Formula & Space group & Theory & Remark & net spin moment [μB/atom] \\
\hline
CsLuO2 & R-3m & r2SCAN+rVV10 & - & 0.00 \\
WMoSi4N8 & P-6m2 & r2SCAN+rVV10 & - & 0.00 \\
WNi3C & Pm-3m & GGA-PBE & - & 0.31 \\
CsMgAlF6 & Imma & GGA-PBE & - & 0.00 \\
TmHf5NiGe2 & Amm2 & r²SCAN & 4f moments left out & 0.13 \\
Ba4In2Ti2O11 & Amm2 & HSE & - & 0.00 \\
lithiated spinel LiMnO2 & - & r²SCAN & - & 0.00 \\
Mg2PtGe & P63/mmc & r2SCAN+rVV10 & - & 0.00 \\
La2Dy4O9 & Cm & r²SCAN & 4f moments left out & 0.00 \\
Sc2TiO5 & Cmcm & r²SCAN & - & 0.00 \\
PrRh2As2 & P4/nmm & r²SCAN & 4f moments left out & 0.00 \\
MnFeAlB2 & Cmcm & r²SCAN & - & 0.00 \\
NaWMoO6 & P4mm & r²SCAN & - & 0.00 \\
Tl2FeGaO4 & I-4 & r2SCAN+rVV10 & - & 0.00 \\
Li5La6O6I13 & Cm & r²SCAN & - & 0.00 \\
NbSeBr3 & C2/c & r2SCAN+rVV10 & - & 0.00 \\
YHgSn2 & P4/mmm & r²SCAN & - & 0.00 \\
Ti3Sb2Te & P63/mmc & r²SCAN & - & 0.00 \\
C15 CaAl2 & Fd-3m & r²SCAN & - & 0.00 \\
GeH2Br2 & P21 & rev-vdW-DF2 & - & 0.00 \\
CuGa2PN4 & I-4 & r²SCAN & - & 0.00 \\
PbBr3 & Fm-3m & HSE & - & 0.00 \\
Tm2OsIr3B4 & C2 & GGA-PBE & 4f moments left out & 0.00 \\
Ba4Cu2S3 & P-3m1 & GGA-PBEsol & - & 0.00 \\
FeSnF5 & I4 & r²SCAN & - & 0.00 \\
SrMg2P2 & I4/mmm & HSE & - & 0.00 \\
BaAlSiH & P-3m1 & r²SCAN & - & 0.00 \\
CuBC4N4 & P-43m & r2SCAN+rVV10 & - & 0.00 \\
SiONH & Cc & HSE & - & 0.00 \\
KLi2MnF6 & P-1 & r2SCAN+U & the magnetic order is undecided & 0.40 \\
Ba2YInTe5 & Cmc21 & GGA-PBE & - & 0.00 \\
I & P-1 & r2SCAN+D3 & - & 0.00 \\